Simulation summary

single Cd adatom on free-standing monolayer h-BN with an H-terminated six-atom ring vacancy (6 rim atoms, one H each) by RPBE on r²SCAN+rVV10 geometries (remark: the same calculation in r2SCAN+rVV10 missed its lab check) → binding energy at the global-minimum site with respect to the free atom, positive if bound -0.14 eV, ΔETS for atom permeation, referenced to the gas-phase atom 2.12 eV, most favourable site energy, adatom on the perfect sheet taken as zero 0.02 eV, saddle-point energy for permeation through the sheet, relative to an adatom on the pristine sheet 2.00 eV
aluminum in Fm-3m, Mg_Al-O_i pair, 108-site supercell, 1.96 Å apart, sharing 3 host neighbours, O beside 3 Al by r²SCAN (remark: not checked against measurements) → binding energy (positive for attraction) 0.221 eV
one rhodium atom on an unsupported 1H-MoS2 monolayer with two neighbouring columns of sulfur removed by rev-vdW-DF2 on r²SCAN+rVV10 geometries (remark: the same calculation in r2SCAN+rVV10 missed its lab check) → binding energy at the global-minimum site with respect to the free atom, positive if bound 5.17 eV, ΔETS for atom permeation, referenced to the gas-phase atom -3.70 eV, most favourable site energy, adatom on the perfect sheet taken as zero -1.88 eV, saddle-point energy for permeation through the sheet, relative to an adatom on the pristine sheet -0.41 eV
single Sn atom on Se-deficient freestanding monolayer GaSe, one Se atom removed from the top surface by RPBE on r²SCAN+rVV10 geometries (remark: the same calculation in r2SCAN+rVV10 missed its lab check; may not be converged) → binding energy at the global-minimum site with respect to the free atom, positive if bound 1.78 eV, ΔETS for atom permeation, referenced to the gas-phase atom 0.34 eV, most favourable site energy, adatom on the perfect sheet taken as zero -1.36 eV, saddle-point energy for permeation through the sheet, relative to an adatom on the pristine sheet 0.75 eV